Computed values

Br bound to the W vacancy in cubic WN [Pm-3m] (Br at W vacancy, 3 W and 7 N neighbours, host N displaced off lattice sites, vacancy formation included, Br2 gas and elemental W references) was studied in r²SCAN+rVV10 on rescaled r²SCAN geometries (remark: not checked against measurements), where its solution energy (without zero-point energy) equals 4.64 eV and its solution energy (with zero-point energy from r2SCAN) equals 4.67 eV.
Within HSE06 on r²SCAN geometries, interstitial Ca in amorphous Ga2O3 (net charge +2, Fermi energy at midgap, cell average over ground-state sites) (remark: not checked against measurements; a learned potential made the glass) is found to have a solution energy (against a free Ca atom) of -7.79 eV.
One H2 molecule in amorphous-phase As2Se3 (at the minimum-energy site of one simulation cell, centre 3 Å from the closest atom of the guest-free glass, closest contact H···Se = 3.00 Å) was studied in r²SCAN+rVV10 (remark: not checked against measurements; a learned potential made the glass), where its solution energy (from the free gas, negative if bound) equals -0.07 eV and its zero-point correction to the solution energy equals 0.07 eV.
Within DFT-r2SCAN, V on Ti's site in TiTaN2 [I41/amd] (an ordered alloy) (remark: not checked against measurements) is found to have a solution energy (against bulk V and bulk Ti) of 1.20 eV.
interstitial Mo in amorphous As2Se3 (net charge +2, Fermi energy at midgap, cell average over ground-state sites) was studied in DD-PBE0 on r²SCAN geometries (remark: not checked against measurements; a learned potential made the glass; the guest binds to a flaw of the glass in some cells), where its solution energy (against a free Mo atom) equals -5.37 eV.
interstitial Ru in amorphous MgAl2O4 (net charge +1, Fermi energy at midgap, cell average over ground-state sites) was studied in DFT-r2SCAN (remark: not checked against measurements; a learned potential made the glass), where its solution energy (against bulk Ru) equals 4.07 eV and its solution energy (against a free Ru atom) equals -2.20 eV.
One H2 molecule in amorphous-phase Sc2O3 (at the minimum-energy site of one simulation cell, centre 2.25 Å from the closest atom of the guest-free glass, closest contact H···O = 2.06 Å) was studied in PBE0-D3(BJ) on r²SCAN+rVV10 geometries (remark: not checked against measurements; a learned potential made the glass; for the intact gas, which may also react with the glass), where its solution energy (from the free gas, negative if bound) equals 0.04 eV.
A lanthanum-on-aluminum substitution in cubic PtAl2 [Fm-3m] was studied in PBEsol on r²SCAN geometries (remark: not checked against measurements; may not be converged with the cell's size), where its solution energy (against bulk La and bulk Al) equals 1.44 eV.
Within DFT-r2SCAN, a hydrogen interstitial in hexagonal NbB2 [P6/mmm] (most favorable position, H 1-fold coordinated by B, with respect to H in gaseous H2) (remark: not checked against measurements; the real crystal is probably full of vacancies, unlike this ideal one) is found to have a solution energy (without zero-point energy) of 2.37 eV and a solution energy (with zero-point energy) of 2.46 eV.
Within r²SCAN+rVV10 on rescaled r²SCAN geometries, Br trapped at a vacancy of C in TaC [Fm-3m] (Br next to 6 Ta and 12 C, including the vacancy's formation, Br taken from Br2 gas, removed C referred to the pure element) (remark: not checked against measurements) is found to have a solution energy (without zero-point energy) of 5.25 eV and a solution energy (with zero-point energy from r2SCAN) of 5.28 eV.
Within DFT-r2SCAN, a single Co interstitial in amorphous SiO2 containing one OH group for every six Si atoms (net charge +1, Fermi energy at midgap, cell average over ground-state sites) (remark: not checked against measurements; the glass is a bond-switching model) is found to have a solution energy (against bulk Co) of 2.14 eV and a solution energy (against a free Co atom) of -2.49 eV.
interstitial Ru in amorphous ZrSiO4 (net charge +1, Fermi energy at midgap, cell average over ground-state sites) was studied in r²SCAN+rVV10 on r²SCAN geometries (remark: not checked against measurements; a learned potential made the glass), where its solution energy (against bulk Ru) equals 2.47 eV and its solution energy (against a free Ru atom) equals -4.20 eV.
Ge on Ni's site in NiSi2 [Fm-3m] (rich limits set by the pure elements or spontaneous vacancies, ignoring other compounds) was studied in optB86b-vdW on r²SCAN geometries (remark: not checked against measurements), where its solution energy (Ni-rich, Ge from bulk Ge) equals 3.69 eV and its solution energy (Si-rich, Ge from bulk Ge) equals 2.71 eV.
interstitial Au in amorphous Mo2C (seeded in the largest open-volume sites and relaxed, site-averaged) was studied in PBEsol on r²SCAN geometries (remark: not checked against measurements; a learned potential made the glass), where its solution energy (against bulk Au) equals 2.05 eV.
Within DFT-r2SCAN, an extra Ti atom in porous organosilicate glass (SiCOH) with two methyl groups to three Si (charge +2, Fermi level at mid-gap, mean over cells' lowest sites) (remark: not checked against measurements; the glass is a bond-switching model) is found to have a solution energy (against bulk Ti) of 2.35 eV and a solution energy (against a free Ti atom) of -2.30 eV.
Ru on Al's site in Mo3Al [Pm-3n] (rich limits set by the pure elements or spontaneous vacancies, ignoring other compounds) was studied in optB86b-vdW on r²SCAN geometries (remark: not checked against measurements), where its solution energy (Mo-rich, Ru from bulk Ru) equals 0.66 eV and its solution energy (Al-rich, Ru from bulk Ru) equals 1.57 eV.
A carbon interstitial in hexagonal Pd2Si [P-62m] (C in its ground-state site, adjacent to 2 Si and 3 Pd, diamond as the carbon reference state) was studied in PBEsol on rescaled r²SCAN geometries (remark: not checked against measurements), where its solution energy (without zero-point energy) equals 2.60 eV.
Within DD-PBE0 on r²SCAN geometries, interstitial Co in amorphous MgAl2O4 (net charge +2, Fermi energy at midgap, cell average over ground-state sites) (remark: not checked against measurements; a learned potential made the glass) is found to have a solution energy (against a free Co atom) of -3.26 eV.
Within DFT-r2SCAN, interstitial Rh in amorphous GeO2 (net charge +3, Fermi energy at midgap, cell average over ground-state sites) (remark: not checked against measurements; a learned potential made the glass) is found to have a solution energy (against bulk Rh) of 4.08 eV and a solution energy (against a free Rh atom) of -1.32 eV.
Within PBEsol on r²SCAN geometries, a niobium-on-tungsten substitution in tetragonal WSi2 [I4/mmm] (element-rich limits at μ_i = μ_i(pure element) or where a vacancy formation energy reaches zero, other compounds neglected) (remark: not checked against measurements; may not be converged with the cell's size) is found to have a solution energy (W-rich, Nb from bulk Nb) of -0.50 eV and a solution energy (Si-rich, Nb from bulk Nb) of -1.84 eV.
Within r²SCAN+rVV10 on r²SCAN geometries, low-density amorphous SiO2 with a single Rh interstitial (for q = 0, averaged over cells with only the lowest-energy site of each counted) (remark: not checked against measurements; the glass is a bond-switching model) is found to have a solution energy (against bulk Rh) of 3.89 eV and a solution energy (against a free Rh atom) of -1.90 eV.
Within DFT-r2SCAN, a beryllium-on-carbon substitution in trigonal W2C [P-31m] (most stable of the symmetry-inequivalent sites) (remark: not checked against measurements) is found to have a solution energy (against bulk Be and diamond) of 1.61 eV.
A substitutional magnesium atom in hexagonal Os [P6_3/mmc] was studied in optB86b-vdW on r²SCAN geometries (remark: not checked against measurements), where its solution energy (against bulk Mg) equals 1.08 eV.
I bound to the Si vacancy in orthorhombic RhSi [Pnma] (I adjacent to 6 Rh and 4 Si, including the cost of creating the Si vacancy, relative to gas-phase I2 and pure silicon) was studied in DFT-r2SCAN (remark: not checked against measurements), where its solution energy (without zero-point energy) equals 3.71 eV and its solution energy (with zero-point energy) equals 3.74 eV.
Within RPBE on r²SCAN geometries, a tungsten-on-titanium substitution in orthorhombic TiSi2 [Cmcm] (element-rich limits at μ_i = μ_i(pure element) or where a vacancy formation energy reaches zero, other compounds neglected) (remark: not checked against measurements) is found to have a solution energy (Ti-rich, W from bulk W) of 1.58 eV and a solution energy (Si-rich, W from bulk W) of 0.21 eV.
Within DFT-r2SCAN, a titanium-on-tantalum substitution in tetragonal Ta4N5 [I4/m] (element-rich limits at μ_i = μ_i(pure element) or where a vacancy formation energy reaches zero, other compounds neglected) (remark: not checked against measurements) is found to have a solution energy (Ta-rich, Ti from bulk Ti) of -1.54 eV and a solution energy (N-rich, Ti from bulk Ti) of -3.50 eV.
Cr on Ir's site in IrAl [Pm-3m] was studied in RPBE on r²SCAN geometries (remark: not checked against measurements), where its solution energy (against bulk Cr and bulk Ir) equals 1.40 eV.
A sodium-on-ruthenium substitution in tetragonal Ru2Al3 [I4/mmm] was studied in RPBE on r²SCAN geometries (remark: not checked against measurements), where its solution energy (against bulk Na and bulk Ru) equals 3.42 eV.
Within r²SCAN on r²SCAN+rVV10 geometries, one He atom in amorphous-phase Na2Si2O5 (at the minimum-energy site of one simulation cell, centre 2.87 Å from the closest atom of the guest-free glass, closest contact He···Na = 2.87 Å) (remark: not checked against measurements; a learned potential made the glass) is found to have a solution energy (from the free gas, negative if bound) of 0.00 eV.
Fe on Ni's site in Ni2Al3 [P-3m1] (rich limits set by the pure elements or spontaneous vacancies, ignoring other compounds) was studied in optB86b-vdW on r²SCAN geometries (remark: not checked against measurements), where its solution energy (Ni-rich, Fe from bulk Fe) equals 1.08 eV and its solution energy (Al-rich, Fe from bulk Fe) equals -0.46 eV.
Interstitial Ir in WC [P-6m2] was studied in optB86b-vdW on r²SCAN geometries (remark: not checked against measurements), where its solution energy (against bulk Ir) equals 11.57 eV.
Within RPBE on rescaled r²SCAN geometries, Cl bound to the Nb vacancy in tetragonal NbAl3 [I4/mmm] (Cl neighboring 8 Al, incl. Nb vacancy formation, μ_Cl from HCl with H2 as product, μ_Nb from pure Nb) (remark: not checked against measurements) is found to have a solution energy (without zero-point energy) of 4.00 eV and a solution energy (with zero-point energy from r2SCAN) of 3.99 eV.